First-principles data

Compound  System  Method  Remark  Result
α-cristobalite SiO2(101) with 4.9 single silanols per nm²  etch step (*O)3SiF + HF(g) + H2O(g) → (*O)2SiF2 + *OH + H2O(g) (HF breaking the Si-O back bond, with H2O as the proton's relay; biaxially strained by -2%), 1.57 nm² cell  RPBE//r2SCAN+rVV10  not checked against measurements  co-adsorption energy of both molecules before reaction (negative if bound) -0.71 eV; reaction energy (from the separated reactants to the separated products) 0.56 eV; reaction energy (from the separated reactants to the separated products, at the best site found) -0.07 eV; reaction energy (from the separated reactants to the adsorbed products, before desorption) 0.23 eV
(0001) surface of β-Si3N4 terminated by NH2 (6.0 nm⁻²) and NH (6.0 nm⁻²)  etch step (*N)2(*NH)SiH + HF(g) + H2O(g) → (*N)2SiHF···*NH2 + H2O(g) (HF adding across the Si-N back bond (to *NH), with H2O as the proton's relay), supercell cross-section 1.50 nm²  HSE06-D3(BJ)//r2SCAN+rVV10  not checked against measurements  co-adsorption energy of both molecules before reaction (negative if bound) -1.31 eV
H-terminated Ge(110) (one H per surface Ge atom)  etch step (*Ge)(*GeH)2GeF + HF(g) + HF(g) → (*GeH)2GeF2 + *GeH + HF(g) (HF breaking the Ge-Ge back bond, with a second HF as the proton's relay), supercell cross-section 1.36 nm²  RPBE//r2SCAN+rVV10  not checked against measurements  co-adsorption energy of both molecules before reaction (negative if bound) -0.49 eV; reaction energy (from the separated reactants to the separated products) 0.17 eV; reaction energy (from the separated reactants to the adsorbed products, before desorption) -0.01 eV; desorption energy of the gaseous product 0.18 eV
fluorinated wurtzite ZnO (0001) surface carrying 5.6 bridging F atoms per nm²  etch step *ZnF + *O + HF(g) + H2O(g) → *ZnF-F + *O-H + H2O(g), where F is shared with Zn and Zn (HF splitting its H-F bond over ZnF and O, with H2O as the proton's relay), reactant geometry around one O of the site: r(O-Zn) = 1.94, 2.01, 2.04, 2.05 Å, in-plane cell area 1.08 nm²  RPBE//r2SCAN+rVV10  not checked against measurements; the polar slab has an unscreened field  co-adsorption energy of both molecules before reaction (negative if bound) -1.17 eV; reaction energy (from the separated reactants to the separated products) -0.23 eV; reaction energy (from the separated reactants to the adsorbed products, before desorption) -0.58 eV; desorption energy of the gaseous product 0.35 eV
Si0.5Ge0.5(100)-(2×1), with one H on each dimer atom  etch step (*Si)Ge(OH)3 + H2O(g) + H2O(g) → *SiH + Ge(OH)4(g) + H2O(g) (H2O breaking the last Ge-Si back bond, with a second H2O as the proton's relay; once the site has reacted with 2 H2O), at the Ge that starts bonded to O at 1.78, O at 1.79, O at 1.80 and Si at 2.39 Å, whose 2.39 Å bond breaks, 1.22 nm² cell  HSE06-D3(BJ)//r2SCAN+rVV10 with a ωB97M-V cluster correction  not checked against measurements; one random arrangement of the alloy  co-adsorption energy of both molecules before reaction (negative if bound) -1.00 eV
slab of GaN(0001) passivated with NH2 on ¾ of its uppermost Ga atoms and NH3 on the remaining ¼  etch step *Ga + *NH2 + HF(g) + H2O(g) → *Ga-F + H2O(g) + NH3(g) (HF turning NH2 into NH3, with H2O as the proton's relay), 1.05 nm^2 surface supercell  r2SCAN+rVV10  not checked against measurements; the polar slab has an unscreened field  co-adsorption energy of both molecules before reaction (negative if bound) -1.06 eV; reaction energy (from the separated reactants to the separated products) -1.29 eV; reaction energy (from the separated reactants to the adsorbed products, before desorption) -0.34 eV